{"compound": "amorphous InGaZnO4", "system": "O atom (neighbours In at 2.10 Å (which has 5 O), In at 2.12 Å (5 O), In at 2.13 Å (5 O); 2.85 Å from the defect) at an O vacancy (charge +2; the missing O was bonded to 1 In, 1 Ga and 1 Zn; nearest metals Zn at 2.3 Å, In at 2.6 Å, Ga at 2.7 Å, Zn at 3.2 Å and In at 3.4 Å)", "method": "r²SCAN", "remark": "such values missed their lab check; a learned potential made the glass", "¹⁷O C_Q [MHz]": 5.86, "EFG asymmetry parameter η": 0.56}